r2SCAN gives InS (No. 140) (under uniaxial strain of +2.25% in the [110] direction, other dimensions fixed) an energy relative to the unstrained structure of 1.487 meV atom⁻¹ and a stress along the uniaxial loading direction (positive for tension) of 0.878 GPa. LAK predicts that GaAlNAs (No. 156) ((0001) in-plane biaxial strain of -2%) (remark: doubtful: it includes the strain energy of another functional's geometry) has an energy relative to the unstrained structure of 20.54 meV atom⁻¹. PBE+D3(BJ) predicts that BiTe (No. 164) ((0001) in-plane biaxial strain of -1.5%) has an energy relative to the unstrained structure of 3.286 meV atom⁻¹ and a mean biaxial stress (tension positive) of -1.006 GPa. PBEsol gives Li$_{2}$TaNbO$_{6}$ (No. 5) (-1% uniaxial deformation along [010]) an energy relative to the unstrained structure of 0.740 meV atom⁻¹ and a stress along the uniaxial loading direction (positive for tension) of -1.588 GPa.